Relaxed structures from a DFT study of Mn substituting for Al at the coincidence interface of Al-terminated θ-CuAl2(001) with O-terminated α-quartz SiO2(0001)

They can include metastable forms and reference structures, such as a clean host or a free molecule. Learned potentials proposed many of the starting structures, and made any amorphous part.

A periodic cell (Al59Cu30MnO60Si25, net moment 3.6 μB), relaxed in r2SCAN with the first 33 atoms held:
175
Lattice="6.0007 6.0007 0 -12.0015 6.0007 0 0.1169 0.6609 22.6178" pbc="T T T"
Al 0.619 3.66 0.053
Al -5.55 5.508 0.087
Al 3.239 3.536 0.199
Al -7.924 4.222 0.271
Cu -5.971 8.107 0.367
Cu 0.267 1.267 0.821
Al 4.254 6.035 0.824
Al -0.19 6.169 0.822
Cu -5.81 2.96 0.87
Al -7.875 6.956 1.012
Cu -3.74 4.125 1.244
Al -4.161 9.247 1.242
Si 0.973 8.276 19.82
Si -8.948 5.575 20.029
Si -3.844 6.82 20.084
Si -0.735 3.488 20.204
Si -7.188 10.127 20.227
O -0.461 8.734 20.315
O -10.153 6.341 20.795
O -2.442 6.659 20.939
O -5.091 6.608 21.023
O 2.003 7.923 21.016
O -8.457 9.69 21.11
O -2.273 10.514 21.092
O 0.512 3.317 21.195
O -2.027 3.926 21.155
Al -1.923 8.589 21.187
O -5.868 10.186 21.176
Cu -9.641 8.009 22.038
Al -5.25 11.638 22.083
Al -3.192 2.905 22.272
Al -2.028 5.475 22.258
Cu 2.129 6.307 22.436
Cu -2.006 7.809 1.095
Cu -9.87 5.681 1.412
Cu -1.146 3.618 1.751
Cu -4.207 6.749 1.773
Cu 1.931 7.041 1.81
Cu -7.164 9.687 1.958
Al -2.239 5.673 2.879
Al 0.844 4.795 2.993
Al -5.195 4.771 3.112
Al -6.135 7.695 3.119
Al -0.216 7.72 3.113
Al -0.282 1.642 3.154
Al 2.74 2.849 3.222
Al -3.206 2.845 3.268
Al 3.793 5.637 3.342
Al -8.081 5.743 3.297
Al -3.014 8.562 3.347
Al -5.052 10.5 3.378
Cu -10.196 6.697 4.147
Cu -7.098 3.724 4.244
Cu -1.116 3.748 4.241
Cu 1.82 6.738 4.285
Cu -4.163 6.688 4.378
Cu -7.15 9.673 4.424
Al -2.08 1.671 5.492
Al 0.923 2.701 5.474
Al -5.066 2.784 5.472
Al -3.145 4.703 5.491
Al -6.185 5.78 5.512
Al -0.169 5.753 5.459
Al -8.163 7.669 5.517
Al -3.208 10.608 5.5
Al -6.219 11.763 5.531
Al 2.763 4.613 5.634
Al -2.098 7.598 5.609
Al -5.134 8.72 5.618
Cu -1.085 3.712 6.624
Cu -1.127 9.703 6.604
Cu -10.155 6.649 6.663
Cu 1.908 6.703 6.73
Cu -4.176 6.714 6.836
Cu -7.213 9.704 6.862
Al -7.966 5.824 7.665
Al -0.17 7.53 7.722
Al -3.079 2.751 7.799
Al -5.006 4.602 7.831
Al 0.934 4.691 7.883
Al -2.166 5.686 7.949
Al -5.174 10.607 7.852
Al -0.042 1.688 7.977
Al 3.941 5.811 7.971
Al -3.157 8.722 7.966
Al -6.103 7.83 8.106
Al -9.187 8.608 8.104
Cu -0.982 9.513 8.887
Cu -1.136 3.718 8.998
Cu -10.051 6.348 9.068
Cu 1.998 6.881 9.222
Cu -4.126 6.762 9.376
Cu -7.212 9.804 9.415
Mn -7.831 7.177 10.001
Al -8.555 4.702 10.115
Al -5.91 5.282 10.279
Al 0.54 8.444 10.329
Al 0.727 3.964 10.444
Al -2.15 7.906 10.436
Al -2.412 2.446 10.552
Al -5.536 11.11 10.599
Al -1.703 5.278 10.828
Al 3.361 5.545 10.773
Al -5.567 8.158 10.865
Al -10.334 7.722 11.008
O -5.319 3.918 11.53
O -2.481 9.53 11.557
O -2.741 3.953 11.742
O 4.142 7.112 11.703
O -4.966 9.725 11.721
O -0.155 4.975 11.789
O -8.789 7.512 11.837
O -11.407 6.465 11.886
O 2.356 5.315 12.198
O -6.265 7.605 12.403
Si -4.118 4.141 12.626
Si -3.648 9.562 12.693
Si -0.686 0.854 12.828
Si 0.948 5.42 12.926
Si -7.725 7.804 13.017
O -4.256 5.628 13.212
O 0.481 6.867 13.515
O -3.529 8.156 13.45
O -0.416 2.205 13.626
O -8.018 9.29 13.588
O -3.601 10.809 13.687
O -4.171 3.063 13.816
O 5.097 5.629 13.839
O 0.972 4.365 14.153
O -7.967 6.794 14.253
Si -3.846 6.794 14.253
Si 1.074 7.884 14.637
Si -7.384 10.308 14.651
Si 0.046 3.223 14.796
Si -8.799 5.578 14.872
O -2.505 6.29 14.999
O -5.009 7.107 15.32
O -1.278 3.928 15.368
O -6.171 9.523 15.403
O -7.772 4.52 15.494
O 2.141 7.057 15.508
O -0.071 8.525 15.583
O 3.554 4.787 15.752
O 0.858 2.427 15.923
O -9.867 6.112 15.953
Si -1.994 5.188 16.072
Si -5.665 8.242 16.269
Si 2.727 5.937 16.523
Si -0.875 9.619 16.472
O -3.264 4.521 16.802
Si -10.495 7.294 16.871
O -0.966 5.967 17.039
O -6.852 7.483 17.063
O -5.844 4.574 17.267
O 1.529 5.159 17.293
O -4.535 8.799 17.282
O 3.715 6.759 17.49
O -1.909 8.915 17.515
O -11.662 6.664 17.788
O -9.332 7.973 17.774
Si -4.38 4.642 17.952
Si 0.229 5.704 18.105
Si -3.328 9.22 18.235
Si -7.815 7.798 18.333
Si 4.92 6.799 18.56
O -4.056 6.057 18.683
O -3.449 10.749 18.717
O 0.746 7.045 18.797
O -4.256 3.452 19.004
O -7.135 9.116 18.962
O -0.385 4.672 19.166
O -1.13 2.188 19.361
O -7.851 6.632 19.46
O 4.686 5.62 19.616
O -3.409 8.389 19.671

A periodic cell (Al59Cu30MnO60Si25, net moment 4.1 μB), relaxed in r2SCAN with the first 33 atoms held:
175
Lattice="6.0007 6.0007 0 -12.0015 6.0007 0 0.1169 0.6609 22.6178" pbc="T T T"
Al 0.619 3.66 0.053
Al -5.55 5.508 0.087
Al 3.239 3.536 0.199
Al -7.924 4.222 0.271
Cu -5.971 8.107 0.367
Cu 0.267 1.267 0.821
Al 4.254 6.035 0.824
Al -0.19 6.169 0.822
Cu -5.81 2.96 0.87
Al -7.875 6.956 1.012
Cu -3.74 4.125 1.244
Al -4.161 9.247 1.242
Si 0.973 8.276 19.82
Si -8.948 5.575 20.029
Si -3.844 6.82 20.084
Si -0.735 3.488 20.204
Si -7.188 10.127 20.227
O -0.461 8.734 20.315
O -10.153 6.341 20.795
O -2.442 6.659 20.939
O -5.091 6.608 21.023
O 2.003 7.923 21.016
O -8.457 9.69 21.11
O -2.273 10.514 21.092
O 0.512 3.317 21.195
O -2.027 3.926 21.155
Al -1.923 8.589 21.187
O -5.868 10.186 21.176
Cu -9.641 8.009 22.038
Al -5.25 11.638 22.083
Al -3.192 2.905 22.272
Al -2.028 5.475 22.258
Cu 2.129 6.307 22.436
Cu -2.003 7.806 1.088
Cu -9.874 5.683 1.413
Cu -1.149 3.581 1.745
Cu -4.197 6.743 1.752
Cu 1.929 7.02 1.823
Cu -7.163 9.693 1.956
Al -2.232 5.648 2.855
Al 0.844 4.77 2.99
Al -5.216 4.752 3.083
Al -6.134 7.689 3.09
Al -0.217 7.703 3.115
Al -0.281 1.623 3.16
Al 2.748 2.838 3.222
Al -3.208 2.828 3.265
Al 3.79 5.637 3.345
Al -8.082 5.735 3.29
Al -3.017 8.556 3.335
Al -5.052 10.499 3.378
Cu -7.102 3.709 4.227
Cu -1.124 3.726 4.238
Cu -10.192 6.688 4.16
Cu -4.162 6.661 4.318
Cu 1.814 6.727 4.304
Cu -7.15 9.665 4.42
Al -2.091 1.654 5.508
Al 0.918 2.693 5.472
Al -5.07 2.78 5.485
Al -3.152 4.68 5.461
Al -0.166 5.718 5.454
Al -6.184 5.751 5.481
Al -8.146 7.645 5.519
Al -3.206 10.601 5.503
Al -6.219 11.755 5.548
Al 2.758 4.611 5.636
Al -2.081 7.566 5.558
Al -5.133 8.702 5.586
Cu -1.102 3.686 6.626
Cu -1.134 9.666 6.595
Cu -10.136 6.638 6.674
Cu -4.155 6.681 6.745
Cu 1.888 6.704 6.756
Cu -7.207 9.681 6.856
Al -7.944 5.765 7.716
Al -0.203 7.54 7.733
Al -3.13 2.771 7.829
Al -5.074 4.648 7.847
Al -3.196 8.743 7.85
Al 0.893 4.691 7.868
Al -2.176 5.644 7.915
Al -5.17 10.598 7.866
Al -0.055 1.652 7.966
Al 3.93 5.79 7.976
Al -6.096 7.756 8.042
Al -9.244 8.665 8.002
Cu -1.091 9.569 8.906
Cu -1.132 3.66 8.998
Cu -10.03 6.378 9.078
Cu -4.131 6.818 9.226
Cu 1.987 6.86 9.241
Cu -7.198 9.778 9.407
Al -7.959 7.391 10.016
Al -1.908 7.52 9.974
Al -8.561 4.748 10.242
Al 0.665 8.668 10.186
Mn -5.997 5.491 10.26
Al 0.783 3.986 10.414
Al -2.397 2.397 10.563
Al -5.503 11.07 10.595
Al 3.371 5.518 10.78
Al -1.642 5.128 10.881
Al -5.52 8.141 10.868
Al -10.422 7.713 11.023
O -5.271 3.85 11.554
O 4.181 7.08 11.706
O -8.769 7.61 11.729
O -4.856 9.678 11.662
O -2.702 3.884 11.787
O -0.092 4.929 11.815
O -11.378 6.412 11.926
O -2.384 10.218 11.907
O 2.414 5.283 12.237
O -6.271 7.566 12.39
Si -4.104 4.109 12.644
Si -3.601 9.652 12.759
Si -0.674 0.807 12.854
Si 1 5.387 12.956
Si -7.74 7.744 12.995
O -4.2 5.619 13.19
O -3.409 8.131 13.278
O 0.526 6.836 13.533
O -0.382 2.141 13.675
O -8.013 9.189 13.663
O 5.067 5.564 13.819
O -4.151 3.065 13.869
O -3.907 10.635 14
O -8.122 6.637 14.089
O 1.007 4.318 14.169
Si -3.803 6.841 14.176
Si 1.068 7.883 14.655
Si -7.412 10.275 14.678
Si 0.036 3.215 14.815
Si -8.912 5.521 14.921
O -2.509 6.344 15.012
O -4.995 7.215 15.203
O -1.302 3.964 15.287
O -7.805 4.537 15.535
O -6.211 9.566 15.499
O 2.107 7.075 15.575
O -0.11 8.526 15.559
O 3.496 4.786 15.726
O 0.792 2.469 16.013
Si -1.99 5.211 16.047
O -9.845 6.196 16.036
Si -5.644 8.257 16.262
Si 2.725 5.936 16.543
Si -0.879 9.624 16.471
O -3.236 4.532 16.806
Si -10.49 7.361 16.941
O -0.932 5.953 17.011
O -6.82 7.467 17.058
O -5.819 4.573 17.238
O 1.557 5.148 17.345
O -4.497 8.771 17.275
O 3.767 6.741 17.47
O -1.88 8.917 17.546
O -9.303 8.054 17.802
Si -4.366 4.64 17.944
O -11.617 6.697 17.883
Si 0.234 5.699 18.109
Si -3.311 9.215 18.242
Si -7.784 7.803 18.33
Si 4.929 6.802 18.582
O -4.053 6.054 18.686
O -3.452 10.742 18.723
O 0.738 7.044 18.803
O -4.255 3.447 18.997
O -7.089 9.107 18.973
O -0.396 4.672 19.164
O -1.163 2.19 19.379
O -7.852 6.627 19.447
O 4.668 5.62 19.628
O -3.406 8.389 19.68

A periodic cell (Al59Cu30MnO60Si25, net moment 2.9 μB), relaxed in r2SCAN with the first 33 atoms held:
175
Lattice="6.0007 6.0007 0 -12.0015 6.0007 0 0.1169 0.6609 22.6178" pbc="T T T"
Al 0.619 3.66 0.053
Al -5.55 5.508 0.087
Al 3.239 3.536 0.199
Al -7.924 4.222 0.271
Cu -5.971 8.107 0.367
Cu 0.267 1.267 0.821
Al 4.254 6.035 0.824
Al -0.19 6.169 0.822
Cu -5.81 2.96 0.87
Al -7.875 6.956 1.012
Cu -3.74 4.125 1.244
Al -4.161 9.247 1.242
Si 0.973 8.276 19.82
Si -8.948 5.575 20.029
Si -3.844 6.82 20.084
Si -0.735 3.488 20.204
Si -7.188 10.127 20.227
O -0.461 8.734 20.315
O -10.153 6.341 20.795
O -2.442 6.659 20.939
O -5.091 6.608 21.023
O 2.003 7.923 21.016
O -8.457 9.69 21.11
O -2.273 10.514 21.092
O 0.512 3.317 21.195
O -2.027 3.926 21.155
Al -1.923 8.589 21.187
O -5.868 10.186 21.176
Cu -9.641 8.009 22.038
Al -5.25 11.638 22.083
Al -3.192 2.905 22.272
Al -2.028 5.475 22.258
Cu 2.129 6.307 22.436
Cu -2.006 7.808 1.076
Cu -9.869 5.681 1.415
Cu -1.132 3.612 1.758
Cu -4.183 6.741 1.759
Cu 1.95 7.059 1.805
Cu -7.15 9.682 1.954
Al -2.214 5.651 2.9
Al 0.856 4.803 3.006
Al -5.206 4.784 3.072
Al -6.116 7.673 3.109
Al -0.185 7.698 3.105
Al -0.256 1.646 3.163
Al 2.753 2.847 3.211
Al -3.153 2.864 3.277
Al 3.826 5.633 3.34
Al -8.055 5.723 3.278
Al -2.993 8.534 3.333
Al -5.026 10.483 3.388
Cu -10.168 6.69 4.129
Cu -7.073 3.702 4.2
Cu -1.071 3.733 4.298
Cu 1.863 6.753 4.271
Cu -4.133 6.656 4.363
Cu -7.132 9.651 4.415
Al -5.013 2.83 5.431
Al -2.033 1.696 5.509
Al 0.962 2.695 5.48
Al -3.063 4.692 5.541
Al -6.134 5.733 5.505
Al -0.101 5.714 5.485
Al -8.122 7.623 5.5
Al -3.183 10.596 5.478
Al -6.208 11.747 5.507
Al 2.757 4.643 5.623
Al -2.073 7.537 5.564
Al -5.118 8.686 5.617
Cu -1.107 9.669 6.549
Cu -10.139 6.638 6.649
Cu 1.955 6.779 6.695
Cu -0.98 3.689 6.776
Cu -4.147 6.685 6.828
Cu -7.224 9.672 6.827
Al -0.184 7.609 7.589
Al -7.999 5.731 7.663
Al -5.226 10.604 7.846
Al -0.08 1.546 7.913
Al -2.94 2.777 7.895
Al -5.001 4.573 7.864
Al -3.207 8.752 7.885
Al 0.963 4.853 8.039
Al -2.2 5.573 8.042
Al 3.856 5.761 8.012
Al -6.229 7.715 8.036
Al -9.26 8.645 7.989
Cu -1.079 9.581 8.851
Cu -10.055 6.341 9.068
Cu 1.961 7.021 9.182
Cu -0.713 3.505 9.348
Cu -4.249 6.827 9.354
Cu -7.318 9.769 9.359
Mn -0.495 6.362 9.674
Al -8.566 4.788 10.191
Al -6.023 5.343 10.261
Al -8.202 7.439 10.262
Al 0.429 8.544 10.341
Al -2.298 7.937 10.422
Al 1.018 1.966 10.61
Al -2.48 2.302 10.598
Al -5.619 11.082 10.551
Al -5.719 8.266 10.716
Al 3.029 5.513 10.76
Al -1.598 4.883 11.178
O -5.48 3.928 11.583
O -2.619 9.502 11.55
O -2.954 3.772 11.703
O -11.682 6.539 11.682
O -9.454 8.055 11.693
O -5.133 9.687 11.789
O 1.854 5.078 11.947
O 3.841 6.978 11.883
O -7.018 7.749 11.895
Si -4.254 4.111 12.647
O -0.759 4.904 12.664
Si -3.772 9.515 12.7
Si -0.816 0.843 12.83
Si -8.296 8.068 12.855
Si 0.729 5.317 13.055
O -4.311 5.634 13.165
O -3.634 8.109 13.446
O -0.422 2.199 13.58
O 0.604 6.862 13.575
O -8.206 9.485 13.579
O -3.703 10.738 13.72
O -4.238 3.136 13.912
O 5.173 5.63 13.878
O -8.393 6.939 14.002
O 1.079 4.319 14.312
Si -3.875 6.74 14.264
Si 1.054 7.907 14.701
Si -7.416 10.351 14.678
Si 0.045 3.183 14.801
Si -8.876 5.622 14.797
O -2.534 6.24 14.992
O -7.643 4.733 15.336
O -5.046 7.054 15.329
O -6.242 9.437 15.322
O -1.27 3.869 15.421
O 2.109 7.144 15.641
O -0.158 8.554 15.564
O 3.599 4.873 15.819
O 0.806 2.297 15.902
O -9.846 6.04 16.01
Si -1.995 5.149 16.071
Si -5.717 8.208 16.251
Si -0.909 9.732 16.383
Si 2.707 5.978 16.586
O -3.274 4.508 16.808
Si -10.521 7.23 16.89
O -0.976 5.961 17.026
O -6.924 7.476 17.035
O -5.859 4.598 17.253
O 1.524 5.147 17.323
O -4.623 8.809 17.279
O -2.022 9.06 17.363
O 3.681 6.79 17.569
O -11.681 6.593 17.81
O -9.38 7.957 17.792
Si -4.397 4.643 17.947
Si 0.211 5.704 18.106
Si -3.392 9.249 18.201
Si -7.853 7.8 18.33
Si 4.916 6.789 18.59
O -4.069 6.052 18.686
O -3.51 10.757 18.739
O 0.728 7.045 18.8
O -4.271 3.453 18.999
O -7.162 9.119 18.952
O -0.411 4.68 19.17
O -1.101 2.183 19.373
O -7.854 6.624 19.447
O -3.393 8.376 19.62
O 4.671 5.626 19.655

A periodic cell (Al59Cu30MnO60Si25, net moment 3.7 μB), relaxed in r2SCAN with the first 33 atoms held:
175
Lattice="6.0007 6.0007 0 -12.0015 6.0007 0 0.1169 0.6609 22.6178" pbc="T T T"
Al 0.619 3.66 0.053
Al -5.55 5.508 0.087
Al 3.239 3.536 0.199
Al -7.924 4.222 0.271
Cu -5.971 8.107 0.367
Cu 0.267 1.267 0.821
Al 4.254 6.035 0.824
Al -0.19 6.169 0.822
Cu -5.81 2.96 0.87
Al -7.875 6.956 1.012
Cu -3.74 4.125 1.244
Al -4.161 9.247 1.242
Si 0.973 8.276 19.82
Si -8.948 5.575 20.029
Si -3.844 6.82 20.084
Si -0.735 3.488 20.204
Si -7.188 10.127 20.227
O -0.461 8.734 20.315
O -10.153 6.341 20.795
O -2.442 6.659 20.939
O -5.091 6.608 21.023
O 2.003 7.923 21.016
O -8.457 9.69 21.11
O -2.273 10.514 21.092
O 0.512 3.317 21.195
O -2.027 3.926 21.155
Al -1.923 8.589 21.187
O -5.868 10.186 21.176
Cu -9.641 8.009 22.038
Al -5.25 11.638 22.083
Al -3.192 2.905 22.272
Al -2.028 5.475 22.258
Cu 2.129 6.307 22.436
Cu -2.006 7.806 1.084
Cu -9.873 5.68 1.425
Cu -1.142 3.593 1.745
Cu -4.2 6.748 1.755
Cu 1.933 7.036 1.807
Cu -7.163 9.679 1.978
Al -2.228 5.656 2.861
Al 0.851 4.786 2.989
Al -5.196 4.767 3.082
Al -6.123 7.685 3.121
Al -0.21 7.7 3.116
Al -0.26 1.635 3.161
Al 2.754 2.836 3.246
Al -3.19 2.835 3.259
Al -8.076 5.746 3.306
Al -2.995 8.552 3.33
Al 3.817 5.628 3.353
Al -5.024 10.484 3.41
Cu -7.079 3.719 4.21
Cu -1.105 3.736 4.237
Cu -10.184 6.687 4.18
Cu -4.142 6.672 4.333
Cu 1.837 6.727 4.281
Cu -7.128 9.662 4.456
Al -0.174 5.764 5.431
Al -2.079 1.678 5.495
Al 0.92 2.702 5.486
Al -5.05 2.785 5.455
Al -3.132 4.705 5.466
Al -6.159 5.769 5.474
Al -8.15 7.652 5.535
Al -3.182 10.586 5.528
Al 2.748 4.624 5.642
Al -2.101 7.619 5.61
Al -5.09 8.706 5.633
Al -6.22 11.764 5.559
Cu -1.092 3.735 6.622
Cu -1.08 9.713 6.572
Cu -10.148 6.653 6.687
Cu 1.89 6.727 6.731
Cu -4.166 6.689 6.782
Cu -7.239 9.682 6.888
Al -7.92 5.802 7.668
Al -0.204 7.59 7.717
Al -3.124 2.799 7.773
Al -5.026 4.673 7.851
Al 0.864 4.771 7.914
Al -2.192 5.727 7.938
Mn -3.178 8.766 7.909
Al -5.202 10.617 7.882
Al -0.067 1.691 7.987
Al 3.926 5.812 7.981
Al -6.048 7.797 8.104
Al -9.267 8.669 8.056
Cu -0.955 9.595 8.874
Cu -1.185 3.734 8.99
Cu -10.035 6.374 9.097
Cu 1.989 6.923 9.212
Cu -4.125 6.75 9.391
Cu -7.244 9.756 9.44
Al -8.59 4.667 10.089
Al -7.957 7.275 10.07
Al -5.96 5.345 10.298
Al -2.154 7.94 10.34
Al 0.537 8.496 10.319
Al 0.659 3.978 10.454
Al -2.441 2.461 10.558
Al -5.552 11.094 10.61
Al -1.764 5.302 10.816
Al 3.334 5.562 10.757
Al -5.571 8.136 10.88
Al -10.428 7.743 11.034
O -5.349 3.935 11.542
O -2.471 9.535 11.56
O -2.769 3.964 11.746
O 4.114 7.116 11.709
O -4.961 9.717 11.719
O -0.213 5.007 11.786
O -8.791 7.576 11.782
O -11.433 6.455 11.91
O 2.301 5.315 12.157
O -6.285 7.652 12.446
Si -4.145 4.15 12.63
Si -3.641 9.553 12.689
Si -0.722 0.855 12.841
Si 0.907 5.436 12.912
Si -7.755 7.841 13.022
O -4.283 5.636 13.218
O 0.465 6.884 13.513
O -3.526 8.151 13.452
O -0.443 2.21 13.631
O -8.08 9.314 13.601
O -3.619 10.794 13.694
O -4.181 3.074 13.824
O 5.06 5.636 13.854
O 0.944 4.376 14.135
O -8.041 6.814 14.227
Si -3.852 6.794 14.257
Si 1.063 7.892 14.639
Si -7.414 10.313 14.666
Si 0.04 3.226 14.796
Si -8.819 5.575 14.868
O -2.508 6.275 14.99
O -5.007 7.111 15.331
O -1.272 3.92 15.404
O -6.195 9.514 15.39
O -7.751 4.548 15.474
O 2.13 7.057 15.503
O -0.08 8.529 15.59
O 3.542 4.788 15.782
O 0.883 2.423 15.895
O -9.875 6.091 15.969
Si -2.006 5.185 16.08
Si -5.679 8.245 16.269
Si 2.705 5.945 16.531
Si -0.884 9.631 16.467
O -3.283 4.52 16.796
Si -10.501 7.291 16.866
O -0.996 5.98 17.054
O -6.87 7.484 17.056
O -5.859 4.576 17.281
O 1.5 5.163 17.284
O -4.562 8.814 17.288
O 3.684 6.769 17.506
O -1.935 8.929 17.493
O -11.688 6.674 17.767
O -9.345 7.967 17.781
Si -4.39 4.643 17.955
Si 0.209 5.711 18.107
Si -3.345 9.226 18.234
Si -7.824 7.798 18.333
Si 4.906 6.802 18.559
O -4.058 6.058 18.683
O -3.461 10.753 18.72
O 0.741 7.047 18.796
O -4.256 3.452 19.005
O -7.142 9.114 18.962
O -0.392 4.674 19.168
O -1.133 2.188 19.364
O -7.851 6.629 19.457
O 4.687 5.619 19.611
O -3.41 8.388 19.666

A periodic cell (Al59Cu30MnO60Si25, net moment 3.5 μB), relaxed in r2SCAN with the first 33 atoms held:
175
Lattice="6.0007 6.0007 0 -12.0015 6.0007 0 0.1169 0.6609 22.6178" pbc="T T T"
Al 0.619 3.66 0.053
Al -5.55 5.508 0.087
Al 3.239 3.536 0.199
Al -7.924 4.222 0.271
Cu -5.971 8.107 0.367
Cu 0.267 1.267 0.821
Al 4.254 6.035 0.824
Al -0.19 6.169 0.822
Cu -5.81 2.96 0.87
Al -7.875 6.956 1.012
Cu -3.74 4.125 1.244
Al -4.161 9.247 1.242
Si 0.973 8.276 19.82
Si -8.948 5.575 20.029
Si -3.844 6.82 20.084
Si -0.735 3.488 20.204
Si -7.188 10.127 20.227
O -0.461 8.734 20.315
O -10.153 6.341 20.795
O -2.442 6.659 20.939
O -5.091 6.608 21.023
O 2.003 7.923 21.016
O -8.457 9.69 21.11
O -2.273 10.514 21.092
O 0.512 3.317 21.195
O -2.027 3.926 21.155
Al -1.923 8.589 21.187
O -5.868 10.186 21.176
Cu -9.641 8.009 22.038
Al -5.25 11.638 22.083
Al -3.192 2.905 22.272
Al -2.028 5.475 22.258
Cu 2.129 6.307 22.436
Cu -2.003 7.808 1.078
Cu -9.871 5.68 1.412
Cu -1.148 3.584 1.759
Cu -4.191 6.749 1.751
Cu 1.936 7.025 1.823
Cu -7.171 9.674 1.967
Al -2.232 5.647 2.873
Al 0.84 4.78 3
Al -5.213 4.767 3.069
Al -6.127 7.681 3.109
Al -0.208 7.682 3.124
Al -0.271 1.623 3.166
Al 2.743 2.841 3.241
Al -3.221 2.844 3.283
Al 3.801 5.623 3.349
Al -8.071 5.73 3.289
Al -3.013 8.551 3.326
Al -5.051 10.495 3.384
Cu -7.094 3.697 4.2
Cu -10.183 6.684 4.162
Cu -1.126 3.72 4.256
Cu -4.147 6.67 4.327
Cu 1.832 6.729 4.303
Cu -7.142 9.659 4.436
Al -2.073 1.649 5.516
Al 0.93 2.681 5.491
Al -5.058 2.792 5.49
Al -3.164 4.687 5.495
Al -6.139 5.727 5.486
Al -0.148 5.712 5.459
Al -8.121 7.625 5.512
Al -3.195 10.598 5.492
Al 2.78 4.599 5.648
Al -2.06 7.559 5.554
Al -5.117 8.703 5.599
Al -6.2 11.741 5.567
Cu -1.09 3.679 6.636
Cu -1.144 9.643 6.557
Cu -10.112 6.627 6.681
Cu 1.916 6.692 6.749
Cu -4.106 6.734 6.765
Cu -7.185 9.649 6.88
Al -7.883 5.751 7.661
Al -0.188 7.521 7.734
Al -3.151 2.789 7.836
Mn -5.018 4.638 7.761
Al 0.898 4.697 7.872
Al -3.125 8.694 7.93
Al -5.133 10.575 7.873
Al -0.022 1.649 8.008
Al -2.213 5.641 7.977
Al 3.972 5.779 7.987
Al -9.214 8.635 8.037
Al -6.038 7.728 8.069
Cu -1.005 9.523 8.857
Cu -1.126 3.685 9.007
Cu -9.984 6.353 9.093
Cu 2.011 6.811 9.228
Cu -4.071 6.788 9.366
Cu -7.181 9.718 9.428
Al -8.529 4.682 10.13
Al -7.918 7.274 10.076
Al -5.907 5.347 10.172
Al 0.682 8.599 10.164
Al 0.755 4.026 10.433
Al -2.073 7.901 10.413
Al -2.395 2.441 10.572
Al -5.515 11.098 10.599
Al -1.698 5.276 10.836
Al 3.373 5.524 10.798
Al -5.525 8.139 10.873
Al -10.392 7.756 11.01
O -5.294 3.971 11.466
O -2.433 9.527 11.577
O 4.155 7.105 11.714
O -4.925 9.723 11.713
O -2.725 3.96 11.758
O -0.14 4.996 11.786
O -8.761 7.571 11.778
O -11.392 6.469 11.895
O 2.367 5.339 12.232
O -6.258 7.65 12.428
Si -4.13 4.163 12.599
Si -3.617 9.556 12.696
Si -0.676 0.853 12.84
Si 0.947 5.435 12.939
Si -7.724 7.84 13.015
O -4.267 5.644 13.2
O 0.461 6.871 13.533
O -3.515 8.159 13.465
O -0.412 2.208 13.633
O -8.046 9.315 13.592
O -3.598 10.805 13.691
O -4.206 3.081 13.787
O 5.117 5.627 13.849
O 0.965 4.372 14.159
O -8.012 6.817 14.225
Si -3.847 6.793 14.254
Si 1.066 7.903 14.631
Si -7.39 10.318 14.66
Si 0.049 3.226 14.806
Si -8.802 5.586 14.868
O -2.508 6.274 14.993
O -5.008 7.105 15.324
O -1.274 3.919 15.393
O -6.186 9.513 15.402
O -7.745 4.553 15.481
O 2.152 7.086 15.494
O -0.069 8.538 15.594
O 3.554 4.81 15.759
O 0.874 2.426 15.919
O -9.863 6.106 15.962
Si -2.003 5.182 16.078
Si -5.673 8.238 16.27
Si 2.717 5.961 16.516
Si -0.878 9.635 16.472
O -3.28 4.516 16.796
Si -10.496 7.29 16.874
O -0.993 5.974 17.053
O -6.864 7.479 17.059
O -5.855 4.581 17.287
O 1.509 5.179 17.267
O -4.552 8.802 17.289
O 3.696 6.773 17.501
O -1.928 8.929 17.497
O -11.676 6.663 17.777
O -9.339 7.968 17.787
Si -4.385 4.642 17.956
Si 0.217 5.71 18.102
Si -3.339 9.224 18.234
Si -7.818 7.796 18.336
Si 4.912 6.8 18.559
O -4.052 6.056 18.684
O -3.458 10.752 18.719
O 0.742 7.044 18.8
O -4.253 3.45 19.005
O -7.135 9.112 18.964
O -0.379 4.666 19.161
O -1.13 2.185 19.367
O -7.848 6.628 19.461
O 4.683 5.617 19.61
O -3.408 8.388 19.668
